Calculated properties

Within PBEsol, tetragonal SrSc₂HfO₆ (P4/mmm) is found to have a conduction-band effective mass of 0.61 m0.
Within PBEsol, Na2HgSnCl6 (R3) is found to have a conduction-band effective mass of 0.71 m0.